Calculated properties

With GGA-PBEsol, we obtain for CaGeO3 perovskite (space group Pnma) a ρ_calc of 5.13 g/cm3 and an energy relative to the most stable decomposition products of 48 meV atom⁻¹. In experiments on CaGeO3 (Pnma), the density is 5.17 g/cm³ (perovskite). Calculations on Zn3Ca3Te2O12 garnet (ion: O, by: vacancy, directions: 1) with a learned potential (on structures that it relaxed and DFT didn't) yield an O vacancy migration barrier along the lowest-energy path (machine-learning potential) of 1.63 eV.